[ωB97M-V//ωB97X-D3(BJ)] reactant complex of the gas-phase reaction Si(CH3)3(NHSi(CH3)3) + Si(NH2)(OSiH3)3 → Si(CH3)3(NH2) + Si(CH3)3(NHSi(OSiH3)3), singlet; second reactant: a molecular model of an amino group on oxide; surface modeled: silicon oxynitride (remark: not checked against measurements): enthalpy at 298 K relative to the separated reactants = -31.4 kJ/mol
[ωB97M-V//ωB97X-D3(BJ)] the reactant complex of the gas-phase ligand exchange MoH(O)2Br + BH3 → MoH2(O)2 + BH2Br, singlet (remark: not checked against measurements): enthalpy at 298 K relative to the separated reactants = -141.1 kJ/mol
[ωB97M-V//ωB97X-D3(BJ)] product complex (PC) for the ligand exchange ReCl5(g) + Zn(C2H5)2(g) → Re(C2H5)Cl4(g) + Zn(C2H5)Cl(g), triplet spin state (remark: not checked against measurements; strong spin-orbit coupling is left out): enthalpy at 298 K relative to the separated reactants = -204.4 kJ/mol
[PBE0-D3(BJ)//ωB97X-D3(BJ)] an intermediate of the gas-phase ligand exchange Cu(dmap)2 + AlH(CH3)2 → CuH(dmap) + Al(dmap)(CH3)2, doublet, with both the old and the new bonds; dmap: 1-dimethylamino-2-propoxide (remark: not checked against measurements): enthalpy at 298 K relative to the separated reactants = -178.2 kJ/mol
[ωB97M-V//ωB97X-D3(BJ)] reactant complex of the gas-phase oxidative addition WCp2 + SiH2Cl2 → W(SiH2Cl)Cp2Cl, triplet spin state (remark: not checked against measurements; strong spin-orbit coupling is left out): enthalpy at 298 K relative to the separated reactants = -39.0 kJ/mol
[PBE0-D3(BJ)//ωB97X-D3(BJ)] intermediate in the formation of Si(NH2)4 and HCl from SiCl(NH2)3 and NH3 by vapor-phase protonolysis, S = 0, reacting bonds present: only the original H-N and the newly formed Si-N (remark: not checked against measurements): enthalpy at 298 K relative to the separated reactants = -2.0 kJ/mol
[r2SCAN-D4//ωB97X-D3(BJ)] reactant complex of the gas-phase ligand exchange Cu(iPr-amd) + SiCl4 → CuCl + SiCl3N(C(CH3)(NCH(CH3)2))(CH(CH3)2), singlet; iPr-amd: N,N'-diisopropylacetamidinate (remark: not checked against measurements): enthalpy at 298 K relative to the separated reactants = -76.2 kJ/mol
[ωB97M-V//ωB97X-D3(BJ)] intermediate in the gas-phase exchange of ligands between Co(CH2CHCH2)(CO)3 and Al(C2H5)3 to give Co(C2H5)(CO)3 and Al(CH2CHCH2)(C2H5)2, spin singlet, original and newly formed bonds coexisting (remark: not checked against measurements): enthalpy at 298 K relative to the separated reactants = 38.6 kJ/mol